First-principles data

## ZrV₂N (P4/nmm, no. 129)
DFT-PBEsol results
atomic volume: 12.7 A^3/atom

## YAsTe (P4/nmm, no. 129), 3 GPa
PET-OMat-S (machine-learned potential) results
atomic volume: 24.2 A^3/atom

## Al₆WO₁₂ (R3̄, no. 148), 6 GPa
MACE-MPA-0 (machine-learned potential) results
atomic volume: 9.1 A^3/atom

## NiAuTe (F4̄3m, no. 216)
vdW-DF3-opt1 results
atomic volume: 19.0 A^3/atom

## LaHf2Hg3In6 (C2/m)
DFT-r2SCAN results
atomic volume: 23.1 A^3/atom

## Zn₃Ge₃P₃SbAs₂ (Cm, no. 8)
MACE-MPA-0 (machine-learned potential) results
atomic volume: 22.9 A^3/atom

## Na₂H₆GeO₆ (R3̄, no. 148)
DFT-PBEsol results
atomic volume: 8.3 A^3/atom

## ordered Mg₀.₄Zn₀.₆S₀.₈Se₀.₂ (R3m, no. 160)
PET-OMAD-S (machine-learned potential) results
atomic volume: 21.2 A^3/atom